With r²SCAN, we obtain for the (110) surface of SrIr4In2Ge4 [I-42m] (remark: may be polar) an E_surf of 1.31 J m-2. With PBEsol, we obtain for the (01-15) surface plane of α-gallium(III) oxide an E_surf of 1.44 J m-2. Calculations on the (100) surface of Ga2AlP3 [I-4m2] with r²SCAN yield an E_surf of 0.96 J m-2. With r²SCAN, we obtain for the (100) surface plane of Cu3 Fe4 Ho1 O12 [Im-3, no. 204] an E_surf of 1.39 J m-2. With r2SCAN+rVV10, we obtain for the (10-1) surface plane of Cs2 Ni1 S4 Ta1 [C2/c, no. 15] an E_surf of 0.24 J m-2. With r2SCAN+rVV10, we obtain for the (013) surface of Tm2S3 [Pnma] an E_surf of 0.89 J m-2. Calculations on the (170) surface plane of Al2 Au1 Tm1 [Cmcm, no. 63] with r²SCAN yield an E_surf of 1.45 J m-2. With r2SCAN+rVV10, we obtain for the (102) surface plane of Cd2 Ge1 P4 Sn1 [I-4, no. 82] an E_surf of 0.87 J m-2. With r2SCAN+rVV10, we obtain for the (331) surface plane of N1 Zn2 Zr4 [Fd-3m, no. 227] an E_surf of 2.25 J m-2. With r2SCAN+rVV10, we obtain for the (001) surface of Mg4Al [C2/m] an E_surf of 0.68 J m-2. With r2SCAN+rVV10, we obtain for the (221) surface of Y4Se7 [P-4b2] an E_surf of 0.74 J m-2. With r²SCAN, we obtain for the (-121) surface plane of Nb5 Ta4 Ti2 [P-1, no. 2] an E_surf of 2.31 J m-2. With r²SCAN, we obtain for the (101) surface plane of C8 Hf15 N8 Ta1 [P1, no. 1] an E_surf of 2.63 J m-2. With r²SCAN, we obtain for the (100) surface plane of Ac1 Al12 [I4/mmm, no. 139] an E_surf of 0.94 J m-2. Calculations on the (11-20) surface plane of Co1 Ni1 Si4 [R-3m, no. 166] (NSP calculation) with PBEsol yield an E_surf of 1.79 J m-2. With r2SCAN+rVV10, we obtain for the (111) surface plane of Ba4 N4 V1 [P-1, no. 2] an E_surf of 0.62 J m-2. With r²SCAN, we obtain for the (001) surface plane of B1 Ru1 Sr1 [P4/nmm, no. 129] an E_surf of 0.42 J m-2. Calculations on the (051) surface plane of Pd4 Te1 [Fdd2, no. 43] with r²SCAN yield an E_surf of 1.09 J m-2. With r²SCAN, we obtain for the (201) surface plane of Cu1 Sb1 Se1 [Pnma, no. 62] an E_surf of 0.36 J m-2. With r2SCAN+rVV10, we obtain for the (102) surface of CuHg2AlSe4 [I-4] an E_surf of 0.47 J m-2. Calculations on the (321) surface of Y2C3 [I-43d] with r²SCAN yield an E_surf of 1.28 J m-2. Calculations on the (001) surface of MgCrO4 [I41/a] (no spin) with r²SCAN yield an E_surf of 0.24 J m-2. Calculations on the (111) surface plane of C15 CuBe2 with r²SCAN yield an E_surf of 2.47 J m-2. Calculations on the (101) surface plane of Cu1 Ti1 Zr1 [I4mm, no. 107] with r²SCAN yield an E_surf of 2.12 J m-2.